Simulation summary

Compound; Symmetry; Theory; Elastic constant C44 [GPa]; Poisson's ratio (Hill average); Longitudinal speed of sound in a polycrystal [km/s]; Transverse speed of sound in a polycrystal [km/s]; Elastic Debye temperature [K]
RhPdCuAl; F-43m, #216; GGA-PBEsol; 113.0; 0.321; 5.694; 2.926; 414.2